atom of antimony in place of silicon at the coincidence boundary between Si-terminated (111) CoSi2 and N-terminated (0001) TaN of the WC structure type, substitutional at the Si site under greatest compression, 0.86 nm² per solute, 7:12 supercell matching, rotation 10.9°, in-plane strain in TaN of -2.2% and -2.2% by r2SCAN meta-GGA (remark: not checked against measurements; an idealized interface, with no sites tried inside the TaN; a lower structure may exist; the clean interface may be only metastable; the solute relaxes over 1 Å off that site) => energy change on moving the solute from a substitutional site in bulk CoSi2 to the segregation site 0.80 eV
4H-SiC, (V_Si–H_i) defect complex, 4H polytype, charge 0, spin 3/2, on the hexagonal site of Si, about C3v symmetry, nucleus: C with 4 Si at 1.88 to 1.89 Å, 2.91 Å from the atom with the most spin, mean of 3 alike by HSE06 hybrid DFT (remark: a state with opposed spins is lower; not HSE06's ground state) => smallest-magnitude principal value of the ¹³C hyperfine tensor 4.03 MHz, ¹³C hyperfine principal value A2 (intermediate in magnitude) 4.12 MHz, principal ¹³C hyperfine coupling constant of largest magnitude 8.85 MHz, core contribution to A_iso(¹³C) -1.53 MHz